- V2CdCl6 (C2/m, #12): DFT-HSE06 (remark: not the ground state) electron band mass 0.54 m0
- YCuS2 (P212121), (001) surface, 6.2 Å film: DFT (LDA) ionisation energy 5.70 eV
- Mg2CdO3 (P2/m, #10): DFT-PBEsol average bond length from Cd to its 6 closest atoms 2.267 Å
- SrCa2Au (110) (P4mm, #99), 8.0 Å thick: r2SCAN+SOC electronic density of states near the Fermi level (within about 0.2 eV) 0.851 states/eV per atom
- ordered Ga0.7Al0.3 (110) (C2/m, #12), 3.8 Å thick: DFT-HSE06 (remark: doubtful: it includes the strain energy of another functional's geometry) E_surf 0.71 J m-2
- Ca2Ag3Au5P4 (Pm, #6): DFT-PBEsol E_f -0.35 eV atom⁻¹
- HfTiTe4 (P2/m): HSE06+D3(BJ) calculated Eg 0.00 eV
- BaPtSn3 (Fmm2, #42): SevenNet-l3i5 (machine-learned potential) polycrystalline shear modulus in the Voigt-Reuss-Hill approximation 14.31 GPa, isotropic Young's modulus in the Voigt–Reuss–Hill (VRH) scheme 40.03 GPa, elastic tensor component C11 82.90 GPa, elastic tensor component C12 51.99 GPa, elastic tensor component C13 58.60 GPa, elastic tensor component C33 92.68 GPa
- dreyerite (BiVO4), Zr_Bi, sublattice concentration 1/6: DFT-PBEsol total magnetic moment per cell 1 μB, maximum atom-resolved spin moment 0.154 μB
- Ta8VN9 (R3m), close pair: DFT-r2SCAN (remark: doubtful: the cell, or its vacuum, may be too small for this result) pair interaction energy (negative = attractive) 0.071 eV
- MgTbNi (001) (Cmcm, #63), 9.9 Å thick: PET-OMat-S (machine-learned potential) E_surf 1.02 J m-2
- Ta2Nb3CN4 (P-6m2, #187), Se_N (next to 3 Nb and 3 Ta), sublattice concentration 1/16: SevenNet-0 (machine-learned potential) substitutional energy 3.69 eV
- Ir2AuZn3 (P4/mmm), (101) surface, 11.6 Å film: DFT-r2SCAN average nearest-neighbor distance 2.554 Å, slab thickness d between the centres of the outermost atoms 10.21 Å, smallest interatomic separation 2.497 Å
- Th2Pb2IBr11 (P1, #1): DFT-PBEsol E_f -1.51 eV atom⁻¹
- SrMgPt2Sn (I-4m2, #119): rev-vdW-DF2 electronic density of states near the Fermi level (within about 0.4 eV) 0.473 states/eV per atom
- MnAu2Ga (Fm-3m): DFT-PBEsol maximum atom-resolved spin moment 3.853 μB
- HfSn2S3Se3, Pb substituting for Sn (next to 4 S and 2 Se) in a sheet, 16.7% Pb: r2SCAN+rVV10 EA 5.86 eV
- Y2CoS (P21/m): DFT-r2SCAN unit-cell parameter a 3.948 Å, b-axis length 3.863 Å, unit-cell edge length c 11.34 Å, mass per unit volume 5.243 g/cm^3, average nearest-neighbor distance 2.626 Å, average bond length from Co to its 2 closest atoms 2.251 Å
- PdAu, (100) film, about 9 Å thick ({0001} on the underlying hexagonal axes), with Hg for the outermost Au: DFT-r2SCAN (remark: doubtful: the cells may differ in a second way, such as a distortion that only some of them made, so their differences needn't come from the stated change) E_vac − EF 4.68 eV
- Pb2RuBiO6, (001) film, about 8 Å thick (on the ordered crystal's own axes), with Sr for the outermost Pb: DFT-PBEsol average nearest-neighbor distance 2.048 Å, thickness d from the bottommost to the topmost atom 7.716 Å, distance from a substituted site to the nearest host atom in the film 2.343 Å
- Sc3InSi4O14 (R-3m, #166): rSCAN electron band mass 0.66 m0
- Ti4Co7Ge3Si3 (R3m): DFT-r2SCAN electronic density of states near the Fermi level (within about 0.4 eV) 0.724 states/eV per atom
- BaAgCuS2 (Cmme, #67): DFT-HSE06 mass per unit volume 5.583 g/cm^3, average nearest-neighbor distance 2.484 Å, unit-cell parameter a 5.929 Å, b-axis length 13.66 Å, unit-cell edge length c 5.479 Å, mean S NN distance 2.180 Å
- Ta2Cr (I4/mmm, #139), Ti_Cr, sublattice concentration 1/9: HISS electronic density of states near the Fermi level (within about 0.4 eV) 0.664 states/eV per atom
- MgAg8In2 (C2/m): OFR2 (remark: doubtful: it includes the strain energy of another functional's geometry) E_f -0.07 eV atom⁻¹
- Cd8Hg2Te3SSe6 (Pm, #6): DFT-HSE06 (remark: doubtful: it includes the strain energy of another functional's geometry) mixing enthalpy with respect to R3m Cd4HgS2Se3 and R3m Cd4HgTe2Se3 2.803 meV per atom
- BaCaCdAsBi (Cmc2_1, #36): SevenNet-0 (machine-learned potential) compression modulus 25 GPa
- KTlCl2 (R3m), (11-20) surface, 8.7 Å film: DFT-r2SCAN ionisation energy 5.76 eV
- Y3Sc5N8 (C2/m, #12), neutral V_Sc (site 1 of 3), 32-atom supercell, elemental reference states: SevenNet-0 (machine-learned potential) energy of formation 7.83 eV
- VIrCoAl (F-43m, #216), neutral Ir_Al, supercell of 32 atoms: r2SCAN+rVV10 electronic density of states near the Fermi level (within about 0.4 eV) 0.483 states/eV per atom, total magnetic moment per cell 17.97 μB, maximum atom-resolved spin moment 1.700 μB
- LiBi (P4/mmm, #123), Sn_Bi, sublattice concentration 1/16: DFT-PBEsol substitutional energy 0.14 eV
- MgLuAlO4 (R3m), (11-20) surface, 5.0 Å film: DFT-r2SCAN EA 1.81 eV